(101)-oriented alpha-cristobalite SiO2 with 4.9 Q3 Si-OH surface sites per nm², band of the Si-O stretch of O bonded to Hf and Si (one mode per cell) at the reacting site after the step Hf-O-H* + GaMe3 → Hf-O-GaMe2* + CH4 (earlier: HfCl4 binds at O-H and loses Cl as HCl, then H2O replaces the grafted group's Cl with OH, releasing HCl (three times)), A_cell = 1.6 nm² by rev-vdW-DF2 (remark: not checked against measurements; the product may have lower forms) -> infrared intensity (per cell, field normal to the surface) 220 km/mol